ordered MgSe<sub>0.5</sub>Te<sub>0.5</sub> (R-3m) / WC / lowest zone-center optical phonon frequency (negative if imaginary) 75.86 1/cm
BeO (P42/mnm), +2% uniaxial strain along [110] / MS0 / strain energy 3.024 meV per atom / stress along the uniaxial loading direction (positive for tension) 7.215 GPa
CuAsS<sub>2</sub> (Pnma) / r²SCAN / heat of formation -0.24 eV/atom
Pd<sub>2</sub>PtTi (P4/mmm), same cell size and shape as HfPtPd<sub>2</sub> / r2SCAN+rVV10 / calculated bandgap 0.00 eV
Ga<sub>2</sub>MgGeO<sub>6</sub> (R3), same cell size and shape as MgGa<sub>2</sub>SnO<sub>6</sub> / GGA-PBEsol / calculated smallest direct gap 2.499 eV
thorium thallium fluoride (ThTl2F6) (P-62m) / SevenNet-l3i5 (machine-learned potential) / volume per atom 18.3 Å³/atom
RbCs<sub>2</sub>SbF<sub>6</sub> (Fm-3m) / HSE (remark: without LO-TO splitting) / maximum zone-center phonon frequency (no LO-TO splitting) 456 1/cm
ordered Cd<sub>0.25</sub>Hg<sub>0.75</sub>Te (R3m), external pressure of 0.5 GPa / PET-MAD-S 1.6 (machine-learned potential) / volume per atom 35.0 Å³/atom
Al<sub>3</sub>CuPd<sub>2</sub> (P-3m1) / EAM (force field) / C<sub>11</sub> 94.78 GPa / C<sub>12</sub> 66.87 GPa / C<sub>13</sub> 49.63 GPa / C<sub>33</sub> 139.3 GPa / C<sub>44</sub> -5.04 GPa
NiCu2 (I4/mmm), -0.8% uniaxial strain along [110] / GGA-PBEsol / density of states within about 0.2 eV of the Fermi energy 0.663 states/eV per atom / average Fermi velocity 4.481 10⁵ m/s / strain energy 0.186 meV per atom / stress along the uniaxial loading direction (positive for tension) -0.756 GPa
Mg4Se3S (Pm-3m) / PET-OMAD-S+D3(BJ) (machine-learned potential) / ΔE<sub>mix</sub> vs. Fm-3m MgS and Fm-3m MgSe 16.06 meV per atom
Al<sub>3</sub>Li (Cmmm) / DFT-LDA / density of states within about 0.2 eV of the Fermi energy 0.384 states/eV per atom / average Fermi velocity 10.81 10⁵ m/s
WTiCrN<sub>3</sub> (P3m1) / HSE / B<sub>0</sub> 353 GPa
Ti3Ga (Pm-3n) / HISS / calculated bandgap 0.00 eV
B2 RhAl (Pm-3m), -1% biaxial strain in the (110) plane / CHGNet 0.3.0 (machine-learned potential) / volume per atom 13.5 Å³/atom
Y6Zn4GaSn (C2/m) / vdW-DF-cx (remark: doubtful: it includes the strain energy of another functional's geometry) / heat of formation -0.53 eV/atom